First-principles data

ωB97X-D3(BJ) gives the gas-phase ligand exchange Co(Me-amd)2 + AlCl3 → Co(Me-amd)Cl + Al(Me-amd)Cl2 (Me-amd: N,N'-dimethylacetamidinate) an internuclear separation of the reacting Co–N bond in the first reactant of 2.03 Å, a Mayer bond order of the reacting Co-N bond in the first reactant of 1.08, a net charge on the Co atom in reactant 1 by Hirshfeld partitioning of 0.37 e, an Al–Cl interatomic distance for the bond undergoing reaction in the second reactant of 2.07 Å, a MBO(Al–Cl) for the reacting bond in the second reactant of 1.27 and a q_Hirshfeld(Al) in reactant 2 of 0.54 e.
HSE06 predicts that the point defect Nb_Al in GaAl3P4 (gallium aluminum phosphide) (P-43m, cubic) (an ordered alloy) has a zero-phonon line energy E_ZPL for capture of an electron by the defect with charge +1 of 1.37 eV, a d_FC (electron capture, initial charge state +1) of 0.17 eV, an average phonon energy for electron capture in charge state +1 of 45 meV, a lower limit of the Huang-Rhys parameter for electron capture at q = +1 of 3.7, a classical barrier height E_b for radiationless electron capture at defect charge +1 of 2.18 eV and a free-to-bound emission peak (radiative electron capture, initial q = +1) of 1.20 eV.
PBEsol with a finer k-mesh on r²SCAN+rVV10 geometries gives a polar orthorhombic Hf0.5Zr0.5O2(111) thin film (space group Pca2_1) with rhodium (111) top and bottom electrodes shorted together (6 cation planes thick, ordered alloy, fcc Rh strained to fit the film, abrupt single-domain model, polarization counted from cubic fluorite, with 1/2 O added and 1/2 H added for each outermost cation at its top interface, at the top electrode) (remark: the same calculation in r2SCAN+rVV10 missed its lab check; includes any change in the interface's bonding) a ΔΦ_B for electrons (P away from electrode − P toward electrode) of -0.21 eV.
DD-PBE0 on HSE06 geometries gives Ag on Hf's site in HfZrO4 (Pc) (polar orthorhombic phase, Hf and Zr in alternate (001) planes, charge -2, spin 1/2, about C1 symmetry) a spin population summed over all Ag atoms of 0.52 electrons, a spin population summed over all Hf atoms of 0.01 electrons, a spin population summed over all O atoms of 0.47 electrons and a spin population summed over all Zr atoms of 0.00 electrons.
PBEsol gives diffusion of the pair of substitutional B and a vacancy on Si sites along the coincidence interface of tetragonal WSi2(110) with Ti-terminated TiN(111) (matched at 4:9 surface cells, rotated by 0.2°, TiN strained by 1.2% and 0.4%) (remark: the same calculation in r2SCAN missed its lab check; an idealized interface) an E_seg relative to the same defect in bulk WSi2 (negative = bound) of -1.16 eV.
PBEsol on HSE06 geometries predicts that the point defect Zn_Al in AlN (aluminum nitride) (charge 0, spin 1/2, about C3v symmetry, nucleus: Al with 4 N at 1.89 to 1.90 Å, 4.91 Å from the atom with the most spin, mean of 3 alike) (remark: the isotropic part lacks core polarization) has an isotropic ²⁷Al HFCC of 0.97 MHz and a ²⁷Al anisotropic hyperfine constant b (A∥ = a + 2b) of 1.31 MHz.
LC-ωPBE-D3(BJ)/SMD//B3LYP-D4 with no outer waters predicts that the aqueous conversion of [Bi(C2H5O7P2)(H2O)4] (roughly pentagonal bipyramidal, singlet, ligand bound by 1 alcohol O and 2 phosphoryl O, protonated at phosphoryl O ×2) to [Bi(C2H5O7P2)(H2O)5] (dodecahedral, singlet, ligand bound by 3 phosphoryl O, protonated at alcohol O and phosphoryl O) (balanced by liquid water; ligand, in any protonation state: 1-hydroxyethane-1,1-diphosphonate) (remark: not checked against measurements) has a standard-state Gibbs free energy change (25 °C) of 11.5 kJ mol⁻¹.
HISS gives the (H_i + W_Hf) complex in monoclinic HfO2 (P21/c, monoclinic) (net spin 0 μB at charge +3 and 1 μB at charge +2) (remark: the pair isn't bound at some charges; such values missed their lab check) a lattice relaxation energy in charge state +3, starting from the relaxed structure of charge state +2 of 0.98 eV, an electron–phonon coupling strength (Huang–Rhys factor) in charge state +3, from the geometry of charge state +2 of 17, an effective mode energy in charge state +3, one-dimensional +3/+2 configuration coordinate of 50 meV, a lattice relaxation energy in charge state +2, starting from the relaxed structure of charge state +3 of 1.02 eV, an electron–phonon coupling strength (Huang–Rhys factor) in charge state +2, from the geometry of charge state +3 of 18 and an effective mode energy in charge state +2, one-dimensional +3/+2 configuration coordinate of 49 meV.
ωB97X-D3(BJ) gives the TS of the protolysis HfF3I(g) + HI(g) → HfF2I2(g) + HF(g) (singlet path) an absolute frequency of the imaginary mode of 648 1/cm and a Hirshfeld group charge Q of the atoms originating from the first reactant of -0.09 e.
RPBE//r²SCAN+rVV10 predicts that the etch reaction AgCl(s) + C2H6(g) → Ag(C2H5)(g) + HCl(g) of bulk AgCl (Fm-3m) (remark: only r2SCAN+rVV10 has a lab check's verdict) has a ΔE_overall per atom removed of 2.45 eV.
RPBE ΔSCF on r²SCAN+rVV10 geometries gives a C atom (in CH3; bonded to 3 H, and to 3 W of the surface) of reacted Pt(MeCp)Me3 (split into C8H13Pt (on W) and CH3 (on W)) on clean (110) surface of tungsten (coverage 0.88 per nm²) (remark: not checked against measurements; other products may be lower) a C 1s XPS chemical shift vs. C bonded to 3 H and Pt in gas-phase (MeCp)PtMe3 (adsorbate-free surface work function added) of -0.38 eV.
ωB97X-D3(BJ) gives the gas-phase ligand exchange AlHF2 + BH3 → AlH2F + BH2F a ΔS of reaction at 1 bar and 298 K of 10.7 J/(mol K) and a zero-point energy correction to the reaction enthalpy of -0.2 kJ mol⁻¹.
r²SCAN+rVV10//rev-vdW-DF2 gives the reaction HF* → F* + H* on Si-terminated Mo3Si(110) precovered with 17.7 F per nm² (1.35 nm² cell) (remark: not checked against measurements; the surface itself rearranges; the layer rearranges into a higher form than its reference, and a lower one may exist) an energy of reaction with all species adsorbed separately of 0.15 eV.
r2SCAN gives the (F_i + Ca_Ga) complex in GaN (gallium nitride) (charge -2, Cs symmetry, local vibrational mode: the 4th highest of 8 found about its light atoms, mostly of atoms other than the defect's F, in a phonon gap) (remark: its lab check passed, but had no case like this; further local modes may be missing) an ω_harm of 511 1/cm.
r2SCAN predicts that BaSnO3 (barium tin oxide) (Pm-3m, cubic) (cubic perovskite structure, in tension along [111], other stresses relaxed) has an energy relative to the unstrained structure at 1% tensile strain of 1.1 meV per atom, an energy relative to the unstrained structure at 2.5% tensile strain of 6.7 meV per atom, an energy relative to the unstrained structure at 5% tensile strain of 26.0 meV per atom, an energy relative to the unstrained structure at 7.5% tensile strain of 56.2 meV per atom and an energy relative to the unstrained structure at 10% tensile strain of 96.2 meV per atom.
HSE06 ΔSCF on r²SCAN geometries predicts that the point defect Bi_Y in bixbyite Y2O3 (charge 0, on the Y site with 6 O at 2.28 Å, atom: O with 3 Y at 2.24 to 2.34 Å and 1 Bi at 2.37 Å, 2.4 Å from the defect) (remark: such values missed their lab check) has an O 1s core-level shift relative to the perfect crystal of -0.06 eV.